hexagonal zirconium(II) oxide (space group P-62m) by MACE-MPA-0 (machine-learned potential) → c11 98.11 GPa, c12 185.6 GPa, c13 81.94 GPa, c33 359.1 GPa, c44 66.31 GPa
Ni-Co-In-Bi compound Ni3CoInBi (space group P-6m2) by PET-OMat-S (machine-learned potential) → frequency of the lowest Γ-point optical mode (negative values denote imaginary frequencies) 41.71 1/cm
trigonal Se (space group P3121), +1.5% uniaxial strain along [11-20] by MS2 → CBM effective mass 0.24 m0
Ca2ZrO2Se2 (space group I4/mmm) by mBJ → reciprocal of the direction-averaged inverse hole effective mass 0.539 m0
Mg-Y compound Mg2Y3 (space group P4/mmm), under 3 GPa pressure by PBEsol (remark: doubtful) → index of refraction at 193 nm 1.241
CdLaPS (space group R-3m), +1.8% shear, axes [0001] and [1-100] by SOGGA → CBM effective mass 0.19 m0
Nb5RuGe2 (niobium ruthenium germanide) (space group P-4m2) by OFR2 (remark: doubtful: it includes the strain energy of another functional's geometry) → heat of formation -0.39 eV atom⁻¹
Mg-Ni-Al compound MgNi2Al (space group Fm-3m) by HSE06 → polycrystalline longitudinal sound velocity 5.761 km s⁻¹, transverse elastic wave velocity in the polycrystal 2.703 km s⁻¹, Θ_D (elastic) 389.3 K